LDA predicts that MnS2 (Fmm2) has a min. optical phonon freq. at Γ (imag. as negative) of 253.1 1/cm.